Simulation summary

Task: estimate the r2SCAN result for PbBi2TeO8 [Cmmm].
Answer: average net Bader charge per Pb atom 2.10 e, average net Bader charge per Bi atom 2.07 e, average net Bader charge per Te atom 3.38 e and average net Bader charge per O atom -1.20 e

Q: What does r2SCAN+rVV10 give for monoclinic Na₅TlBr₆ [C2/m, No. 12]?
A: The average net Bader charge per Na atom is 0.88 e, the average net Bader charge per Tl atom is 0.64 e and the average net Bader charge per Br atom is -0.84 e.